{"compound": "PbZrO3", "space_group": "P4mm, #99", "method": "HSE03", "calculated minimum direct band gap [eV]": 3.495}
{"compound": "CdZnCl4", "system": "sheet", "method": "DFT-LDA", "E_vac − E_CBM [eV]": 4.21}
{"compound": "W3VS8", "space_group": "Imm2, #44", "system": "uniaxial strain ε = +0.5% along [100]", "method": "DFT-LDA", "DOS within ~0.4 eV of EF [states/eV per atom]": 0.231, "strain-induced change in total energy [meV atom⁻¹]": 0.315, "σ (uniaxial, tension positive) [GPa]": 1.206}
{"compound": "Hg2AsBr", "space_group": "R-3m, #166", "method": "MACE-MPA-0 (machine-learned potential)", "average volume per atom [Å3/atom]": 26.9}
{"compound": "Ag2GaVTe4", "space_group": "I-4, #82", "system": "uniaxial strain ε = +3% along [001]", "method": "DFT-LDA", "mean transverse strain ε_trans [%]": -1.278}
{"compound": "BaFe2HfO6", "space_group": "P4/mmm, #123", "method": "DFT (PBE)", "magnetic moment [μ_B/atom]": 0.54}
{"compound": "WTiP2Cl2", "space_group": "P-6m2, #187", "method": "DFT-LDA", "remark": "doubtful: it includes the strain energy of another functional's geometry", "heat of formation [eV per atom]": -0.23}
{"compound": "CuTlO2", "space_group": "P63/mmc", "method": "DFT-LDA", "remark": "doubtful", "DOS within ~0.2 eV of EF [states/eV per atom]": 0.235}
{"compound": "KBiHf2O6", "space_group": "Fm-3m, #225", "method": "DFT-LDA", "remark": "doubtful", "harmonic mean of the directional hole effective masses [m₀]": 1.500}
{"compound": "YGaN2", "space_group": "P-4m2", "system": "on the lattice of ScGaN2", "method": "RPBE", "calculated minimum direct band gap [eV]": 2.100}
{"compound": "Cd2ZnS2Se", "space_group": "Imm2, #44", "method": "PET-OMat-S (machine-learned potential)", "average volume per atom [Å3/atom]": 25.2}
{"compound": "Ti2SnO6", "space_group": "C222", "system": "on the lattice of Ti2GeO6", "method": "DFT (PBE)", "remark": "without LO-TO splitting", "highest phonon wavenumber at q = 0 (without LO–TO splitting) [1/cm]": 1020}